DFT results

DFT (PBEsol) run on wurtzite InN, neutral In vacancy (V(In)), under -1.5% of biaxial strain in the (0001) plane, 36-atom cell (remark: doubtful: the moment doesn't fit the electron count, so bands are partly filled on this k-mesh) finished: calculated energy separation between the highest filled and lowest empty states = 0.000 eV
DFT-LDA run on Al2Ga2PSb3 in Amm2, neutral P interstitial, 32-atom cell, from the pure elements (remark: doubtful: it includes the strain energy of another functional's geometry) finished: formation energy E_f = 1.49 eV
DFT (PBEsol) run on ordered Cs0.5K0.5H in R-3m, substitutional Ba impurity at the Cs site (Ba(Cs)), 1 in 7 (remark: doubtful: the k-mesh, or the interpolation on it, may be too coarse) finished: net spin magnetic moment per cell = 0.406 μB, largest local spin magnetic moment μ_spin = 0.043 μB
DFT (PBE) run on ZrCs2PAs in Immm, (100)-oriented surface, 7.8 Å film finished: surface energy per unit area = 0.25 J/m^2
DFT (PBEsol) run on SnMnCu2 in Cmcm, (001)-oriented surface, 4.3 Å film (remark: doubtful) finished: electron spin polarization in an energy window around EF = 4.67 %
DFT (PBEsol) run on Cu4YLi in F-43m, substitutional Cd impurity at the Cu site (Cd(Cu)), 1 in 16 finished: density of states within about 0.4 eV of the Fermi energy = 0.495 states/eV per atom
DFT (PBEsol) run on Pt2CsSe3 in R-3m finished: ΔEf = -0.65 eV per atom
BLYP run on rutile GeO2 in P42/mnm, substitutional P impurity at the O site (P(O)), 1 in 16 finished: net spin magnetic moment per cell = 0.969 μB, largest local spin magnetic moment μ_spin = 0.400 μB